Simulation summary

At the r2SCAN on r2SCAN+rVV10 geometries level, a vacuum-separated ZrO<sub>2</sub> (110) slab containing 6 cation planes and constructed from the tetragonal structure (space group P42/nmc) (1 O replaced with 1 NH per face per 26 Å² surface unit cell, indices based on a 3.6 × 3.6 × 5.2 Å unit cell) (remark: not checked against measurements) shows an energy of the crystal that it was cut from relative to the bulk monoclinic (P21/c) phase of 79.8 meV per cation.

According to r2SCAN on r2SCAN+rVV10 geometries, a free-standing (111) slab of polar orthorhombic (Pca21) HfO<sub>2</sub> with 5 cation layers (polar axis: c, surface substitution: one O by 2 F, substitutions per face: 4, cell area: 45 Å²) (remark: not checked against measurements) has an energy of the crystal that it was cut from relative to the bulk monoclinic (P21/c) phase of 61.7 meV per cation and a vacuum level at the polarization's positive face minus that at its negative face of -1.38 eV.

At the one-shot HSE06 on r2SCAN+rVV10 orbitals and geometries level, a free-standing (001) slab of polar orthorhombic (Pca21) Hf<sub>0.5</sub>Zr<sub>0.5</sub>O<sub>2</sub> with 4 cation layers (H<sub>2</sub>O coverage of 2 per 26 Å² on each side, polar axis along [001], Hf and Zr on alternating planes, faces identified by the as-cut polarization) (remark: not checked against measurements) shows an energy of the crystal that it was cut from relative to the bulk monoclinic (P21/c) phase of 66.7 meV per cation.